Relaxed structures from a DFT study of C on Si's site next to a vacancy of Si in SiC (F-43m)

They can include metastable forms and reference structures, such as a clean host or a free molecule. Learned potentials proposed many of the starting structures, and made any amorphous part.

A periodic cell (C129Si126), relaxed in r2SCAN:
255
Lattice="-8.7134 8.7134 8.7134 8.7134 -8.7134 8.7134 8.7134 8.7134 -8.7134" pbc="T T T"
C 7.62 7.625 -7.618
Si 8.711 6.537 -6.53
Si 6.527 8.714 -6.526
C 7.618 5.449 -5.44
C 7.622 9.798 -5.438
Si 8.713 8.711 -4.351
Si 6.525 6.537 -4.349
C 3.265 3.265 -3.263
C 7.618 3.273 -3.264
C 9.803 5.442 -3.272
C 5.427 5.455 -3.259
C 7.62 7.623 -3.264
C 5.439 9.804 -3.266
Si 4.353 2.178 -2.175
Si 8.711 2.183 -2.177
Si 2.162 4.357 -2.161
Si 6.525 4.364 -2.176
Si 10.895 4.358 -2.18
Si 4.329 6.545 -2.168
Si 8.712 6.532 -2.181
Si 6.528 8.712 -2.178
Si 4.352 10.895 -2.179
Si 2.178 13.072 -2.179
C 3.268 1.086 -1.087
C 7.62 1.095 -1.088
C 11.98 1.09 -1.09
C 1.089 3.257 -1.082
C 5.429 3.281 -1.087
C 9.804 3.272 -1.09
C 14.158 3.261 -1.092
C 7.62 5.449 -1.09
C 3.216 5.482 -1.08
C 5.435 7.625 -1.088
C 9.804 7.621 -1.092
C 3.263 9.811 -1.089
C 7.621 9.801 -1.093
C 1.09 11.986 -1.088
C 5.443 11.982 -1.092
C 1.036 7.91 -0.804
Si -0.001 -0.001 0.003
Si 4.357 -0.001 0.002
Si 8.713 0.003 0
Si 13.07 0.001 -0.001
Si 2.18 2.172 0.006
Si 6.527 2.187 0.001
Si 10.898 2.187 -0.002
Si 0.016 4.343 0.012
Si 4.332 4.374 0.005
Si 8.713 4.362 -0.003
Si 6.528 6.536 -0.001
Si 2.111 6.57 0.029
C 0.007 8.744 0.031
Si 4.345 8.714 0
Si 8.712 8.709 -0.004
Si 2.143 10.867 -0.008
Si 6.53 10.889 -0.004
Si -0.001 13.072 0.003
Si 4.343 13.06 -0.004
C -0.963 7.758 0.983
C 0.979 9.719 1.006
C 3.267 -1.09 1.09
C 11.981 -1.087 1.087
C 1.092 1.084 1.097
C 5.445 1.091 1.089
C 9.806 1.097 1.085
C 14.158 1.089 1.091
C -1.086 3.254 1.102
C 3.265 3.267 1.095
C 7.622 3.275 1.085
C 11.993 3.28 1.087
C 1.085 5.439 1.103
C 5.439 5.447 1.09
C 9.804 5.449 1.087
C 3.263 7.625 1.098
C 7.621 7.621 1.088
C 5.44 9.8 1.087
C -1.091 11.989 1.097
C 3.242 11.961 1.087
C 1.087 14.161 1.092
Si 0.013 6.574 2.149
Si -2.141 8.734 2.149
Si 13.067 -2.176 2.178
Si 2.184 -0.003 2.187
Si 6.537 0.002 2.178
Si 10.893 0.005 2.172
Si 0.002 2.17 2.189
Si 4.36 2.178 2.184
Si 8.716 2.188 2.17
Si 13.074 2.184 2.178
Si -2.168 4.367 2.173
Si 2.179 4.354 2.187
Si 6.532 4.356 2.18
Si 10.897 4.364 2.176
Si 4.352 6.534 2.182
Si 8.713 6.532 2.18
Si 2.143 8.705 2.154
Si 6.53 8.709 2.176
Si -0.018 10.874 2.161
Si 4.344 10.885 2.172
Si -2.182 13.074 2.183
Si 2.171 13.065 2.177
C -1.083 5.472 3.246
C -3.24 7.633 3.244
C 3.242 9.8 3.248
C 11.978 -3.263 3.265
C 1.091 -1.09 3.273
C 5.445 -1.092 3.262
C 9.803 -1.082 3.257
C 14.143 -1.087 3.281
C 3.279 1.087 3.28
C 7.628 1.102 3.254
C 11.978 1.095 3.267
C -3.263 3.275 3.264
C 1.092 3.264 3.274
C 5.451 3.264 3.275
C 9.805 3.273 3.265
C 3.268 5.443 3.274
C 7.623 5.439 3.274
C 1.09 7.626 3.273
C 5.443 7.621 3.268
C -1.091 9.81 3.276
C 7.621 9.797 3.263
C -3.272 11.985 3.272
C 1.083 11.966 3.253
C 5.438 11.974 3.261
C 3.265 14.154 3.265
Si 8.729 0.012 4.344
Si 0.002 4.367 4.348
Si -2.172 6.543 4.349
Si -4.345 8.717 4.346
Si 4.343 8.71 4.347
Si 6.527 10.883 4.349
Si 13.06 -4.352 4.361
Si 2.182 -2.18 4.358
Si 6.54 -2.197 4.351
Si 10.876 -2.161 4.358
Si 4.378 -0.004 4.373
Si 13.046 0.005 4.374
Si -2.181 2.18 4.356
Si 2.184 2.176 4.364
Si 6.545 2.173 4.367
Si 10.892 2.186 4.355
Si 8.716 4.347 4.368
Si -4.353 4.362 4.353
Si 4.36 4.353 4.362
Si 2.178 6.534 4.359
Si 6.534 6.532 4.36
Si -0.001 8.717 4.359
Si 8.712 8.712 4.355
Si -2.182 10.896 4.36
Si 2.171 10.89 4.352
Si -0.005 13.065 4.352
Si 4.355 13.066 4.353
C 9.889 -3.388 5.326
C 7.539 -0.986 5.332
C 5.449 -3.273 5.441
C 3.275 -1.092 5.449
C 1.091 1.087 5.449
C 9.799 1.103 5.439
C -1.09 3.274 5.44
C 11.982 3.273 5.443
C 1.09 5.445 5.448
C 9.804 5.447 5.445
C -3.263 5.452 5.441
C -5.438 7.626 5.438
C -1.088 7.626 5.448
C 3.266 7.622 5.447
C 7.623 7.624 5.445
C -3.268 9.804 5.448
C 1.087 9.805 5.448
C 5.436 9.798 5.438
C 3.265 11.979 5.441
C 11.929 -1.08 5.483
C 5.48 1.085 5.476
C 7.63 3.245 5.473
C 3.276 3.262 5.453
C 5.45 5.44 5.452
Si 6.54 -4.362 6.517
Si 4.369 -2.178 6.536
Si 2.183 -0.002 6.536
Si -0.001 2.18 6.532
Si 4.371 2.172 6.545
Si 6.541 4.349 6.543
Si -2.179 4.359 6.533
Si 2.182 4.353 6.537
Si -4.355 6.536 6.533
Si 0 6.535 6.536
Si 4.359 6.533 6.536
Si 8.713 6.536 6.535
Si -6.532 8.713 6.532
Si -2.179 8.715 6.537
Si 2.177 8.714 6.536
Si 6.531 8.713 6.532
Si 4.353 10.889 6.531
Si 6.597 -0.021 6.594
Si 10.825 0.029 6.57
Si 8.726 2.149 6.574
C 3.275 -3.265 7.622
C 5.456 -1.088 7.626
C 3.272 1.087 7.626
C 5.474 3.244 7.633
C 1.089 3.265 7.624
C -5.448 5.447 7.623
C -1.09 5.445 7.624
C 3.275 5.438 7.626
C 7.625 5.447 7.627
C -7.624 7.625 7.624
C -3.268 7.624 7.625
C 1.09 7.623 7.625
C 5.446 7.625 7.624
C 7.622 9.801 7.624
C 7.539 -3.381 7.727
C 7.75 0.983 7.758
Si 6.537 -6.536 8.715
Si 4.378 -4.341 8.709
Si 2.183 -2.177 8.711
Si 6.597 -2.12 8.693
Si 4.364 0.001 8.715
Si 6.572 2.148 8.734
Si 2.18 2.176 8.713
Si 4.369 4.345 8.717
Si -0.001 4.354 8.712
Si -6.537 6.536 8.714
Si -2.182 6.532 8.713
Si 2.181 6.532 8.714
Si 6.535 6.537 8.715
C 5.48 -3.237 9.799
C 3.272 -1.087 9.8
C 1.089 1.083 9.796
C 5.447 1.093 9.807
C -1.093 3.262 9.797
C 3.269 3.266 9.803
C -3.277 5.437 9.799
C 1.088 5.444 9.801
C 5.446 5.447 9.804
C -1.091 7.623 9.801
Si 4.371 -2.168 10.886
Si 2.18 -0.001 10.889
Si -0.004 2.168 10.882
Si 4.357 2.18 10.894
Si -2.186 4.349 10.883
Si 2.176 4.356 10.891
Si -4.36 6.531 10.89
Si -0.002 6.534 10.889
C 3.276 -3.26 11.975
C 1.089 -1.09 11.979
C 3.269 1.089 11.98
C 1.086 3.252 11.966
C -1.096 5.436 11.968
Si 2.182 -2.177 13.066
Si 2.176 2.178 13.069
Si -0.024 4.339 13.053
C 1.088 1.088 14.158
C -1.096 3.254 14.15
Si -0.002 2.175 15.248

A periodic cell (C129Si126, charge -1, net moment 3 μB), relaxed in r2SCAN:
255
Lattice="-8.7134 8.7134 8.7134 8.7134 -8.7134 8.7134 8.7134 8.7134 -8.7134" pbc="T T T"
C 9.796 7.618 -5.45
C 5.444 11.981 -5.445
Si 6.53 6.522 -4.37
Si 10.887 6.531 -4.359
Si 4.354 8.713 -4.352
Si 8.711 8.711 -4.359
C 3.268 3.268 -3.269
C 5.445 5.445 -3.269
C 9.794 5.441 -3.274
C 3.269 7.632 -3.268
C 7.622 7.616 -3.275
C 5.447 9.804 -3.268
C 3.266 11.985 -3.265
Si 2.177 4.362 -2.176
Si 6.534 4.354 -2.18
Si 10.886 4.355 -2.183
Si 4.35 6.535 -2.176
Si 8.711 6.531 -2.181
Si 6.532 8.709 -2.181
Si 4.356 10.892 -2.176
Si 2.176 13.071 -2.175
Si 2.16 8.717 -2.149
C 1.18 7.532 -1.159
C 3.268 1.089 -1.089
C 11.976 1.089 -1.09
C 1.089 3.267 -1.088
C 5.451 3.262 -1.088
C 9.8 3.266 -1.09
C 14.153 3.264 -1.092
C 3.278 5.434 -1.083
C 7.623 5.444 -1.089
C 11.976 5.444 -1.091
C 5.445 7.623 -1.088
C 9.801 7.624 -1.09
C 3.274 9.807 -1.09
C 7.622 9.801 -1.089
C 1.093 11.989 -1.085
Si -0.001 0.001 0
Si 8.715 -0.003 0.001
Si 13.065 0.002 0.002
Si 2.179 2.18 0.001
Si 6.538 2.175 0.001
Si 10.887 2.177 0.001
Si 0.001 4.362 0.002
Si 4.361 4.352 0.001
Si 8.716 4.359 0.001
Si 13.066 4.354 0
Si 2.172 6.54 0.01
Si 6.533 6.534 0.001
Si 4.351 8.711 0.002
Si 8.712 8.713 0
Si 2.169 10.878 -0.003
Si 6.532 10.893 0.001
Si 2.166 15.236 -0.002
C 7.624 -1.087 1.093
C 11.976 -1.086 1.095
C 16.335 -1.088 1.088
C 1.088 1.089 1.09
C 5.445 1.086 1.092
C 9.799 1.088 1.093
C 14.153 1.091 1.093
C -1.089 3.267 1.091
C 3.27 3.263 1.092
C 7.627 3.267 1.092
C 11.975 3.264 1.09
C 1.096 5.436 1.095
C 5.449 5.442 1.092
C 9.809 5.453 1.09
C 3.276 7.616 1.095
C 7.623 7.624 1.09
C 5.445 9.801 1.091
C 3.275 11.988 1.083
C 1.061 14.135 1.083
C -1.163 7.535 1.162
C 1.177 9.875 1.162
Si -0.047 10.852 2.106
Si 4.354 -2.181 2.181
Si 8.711 -2.172 2.19
Si 13.066 -2.177 2.182
Si 2.174 -0.003 2.179
Si 6.535 0.001 2.185
Si 10.884 0.002 2.19
Si 15.247 0.001 2.178
Si 0.002 2.18 2.182
Si 4.357 2.176 2.182
Si 8.712 2.178 2.185
Si 13.061 2.179 2.187
Si -2.179 4.362 2.178
Si 2.181 4.355 2.182
Si 6.536 4.356 2.182
Si 10.893 4.358 2.181
Si 0.006 6.545 2.163
Si 4.357 6.532 2.182
Si 8.715 6.538 2.179
Si 2.167 8.706 2.163
Si 6.532 8.71 2.182
Si 4.35 10.891 2.178
Si 2.166 13.057 2.169
Si -0.008 15.238 2.172
C 1.055 11.977 3.237
C -1.099 14.135 3.24
C 7.621 -3.255 3.283
C 11.976 -3.264 3.271
C 5.443 -1.089 3.273
C 9.793 -1.081 3.284
C 14.158 -1.088 3.266
C -1.09 1.09 3.268
C 3.264 1.086 3.269
C 7.622 1.091 3.276
C 11.967 1.092 3.283
C 1.097 3.264 3.277
C 5.446 3.266 3.272
C 9.801 3.269 3.273
C -1.083 5.439 3.272
C 3.272 5.44 3.275
C 7.626 5.448 3.269
C 1.094 7.618 3.269
C 5.448 7.616 3.277
C -1.092 9.804 3.261
C 3.274 9.796 3.272
C 7.623 9.802 3.268
C 3.259 14.155 3.263
Si -2.175 6.551 4.333
Si -0.001 8.713 4.341
Si -2.177 10.889 4.346
Si 2.162 10.887 4.333
Si -0.008 13.061 4.341
Si 8.712 -4.355 4.361
Si 13.068 -4.356 4.355
Si 6.533 -2.159 4.383
Si 10.886 -2.174 4.37
Si 4.353 0 4.36
Si 8.703 0.01 4.387
Si -2.18 2.179 4.358
Si 2.187 2.176 4.369
Si 6.533 2.179 4.368
Si 10.871 2.179 4.383
Si 0.001 4.356 4.359
Si 4.36 4.352 4.367
Si 8.712 4.359 4.36
Si 2.178 6.534 4.356
Si 6.536 6.525 4.369
Si 4.356 8.711 4.359
Si 6.533 10.892 4.358
Si 4.352 13.07 4.355
C 5.441 -3.268 5.449
C 9.794 -3.27 5.446
C 3.262 -1.093 5.445
C 1.088 1.087 5.448
C 5.434 1.088 5.445
C -1.089 3.266 5.448
C 7.625 3.278 5.445
C -3.267 5.457 5.435
C 9.805 5.45 5.445
C -1.088 7.627 5.44
C 7.625 7.625 5.448
C -3.266 9.805 5.442
C 1.086 9.8 5.44
C 5.446 9.801 5.448
C -1.092 11.979 5.442
C 3.255 11.979 5.435
C 7.614 -1.053 5.493
C 9.766 1.098 5.493
C 3.286 3.265 5.47
C 1.093 5.443 5.45
C 5.447 5.426 5.47
C 3.27 7.619 5.45
Si 8.716 -6.533 6.533
Si 6.534 -4.357 6.538
Si 4.355 -2.177 6.538
Si 2.178 -0.001 6.536
Si -0.002 2.178 6.537
Si -2.179 4.363 6.53
Si 2.183 4.355 6.541
Si -4.357 6.539 6.53
Si 0 6.536 6.531
Si 4.358 6.53 6.541
Si 8.713 6.534 6.536
Si -6.533 8.714 6.532
Si -2.177 8.714 6.53
Si 2.177 8.712 6.531
Si 6.534 8.715 6.537
Si -4.355 10.891 6.533
Si -0.001 10.89 6.53
Si 4.349 10.891 6.53
Si 8.708 -2.161 6.564
Si 6.516 0.042 6.606
Si 4.384 2.169 6.568
Si 8.67 2.196 6.606
Si 6.543 4.328 6.568
C 7.625 -7.623 7.624
C 7.619 -3.275 7.623
C 5.437 -1.094 7.628
C 3.263 1.09 7.623
C -3.265 3.273 7.621
C 1.087 3.269 7.627
C -5.445 5.449 7.622
C -1.09 5.449 7.623
C 3.281 5.431 7.63
C 7.622 5.45 7.623
C -7.625 7.625 7.623
C -3.267 7.626 7.623
C 1.092 7.62 7.624
C 5.444 7.626 7.627
C -1.087 9.799 7.624
C 7.341 1.372 7.665
C 5.527 3.185 7.734
Si 6.532 -6.533 8.715
Si 2.19 -2.167 8.712
Si 6.548 -2.171 8.71
Si 4.393 0.038 8.7
Si 2.178 2.18 8.714
C 6.507 2.205 8.698
Si 4.375 4.337 8.729
Si 8.674 4.319 8.7
Si -4.355 4.36 8.714
Si -0.003 4.36 8.716
Si -2.178 6.538 8.714
Si 2.182 6.53 8.718
Si 6.532 6.534 8.714
Si -4.36 8.71 8.714
C 5.555 1.22 9.676
C 7.492 3.157 9.676
C 5.437 -3.276 9.797
C 3.291 -1.062 9.797
C 1.087 1.091 9.801
C -1.092 3.272 9.806
C 3.26 3.274 9.805
C -3.265 5.451 9.804
C 1.085 5.45 9.808
C 5.438 5.452 9.805
C -5.454 7.617 9.803
Si 6.574 0.046 10.82
Si 4.368 -2.167 10.882
Si 2.188 0.007 10.885
Si -0.002 2.179 10.892
Si 4.392 2.195 10.852
Si 6.518 4.32 10.852
Si -2.181 4.364 10.9
Si 2.175 4.36 10.895
C 3.271 -3.26 11.976
C 1.094 -1.084 11.977
C 5.449 -1.056 11.95
C 3.291 1.097 11.953
C -3.269 3.269 11.982
C 1.086 3.268 11.979
C 5.442 3.27 11.98
Si 4.355 -4.353 13.068
Si 2.182 -2.175 13.067
Si 0.002 0.001 13.068
Si 4.365 0.007 13.055
Si 2.19 2.182 13.057
C 3.271 -1.082 14.153
C 1.096 1.091 14.152
C -1.092 3.265 14.159
